Calculated properties

- GaN, Be_i-Fe_Ga associate, charge +2, spin 5/2, about Cs symmetry, nucleus: Ga with 4 N at 1.93 to 1.95 Å, 3.21 Å from the atom with the most spin, mean of 2 alike: DD-PBE0 on HSE06 geometries quadrupole coupling eQVzz/h of ⁶⁹Ga -6.70 MHz, net spin on the atom (in its Voronoi cell) 0.011 electrons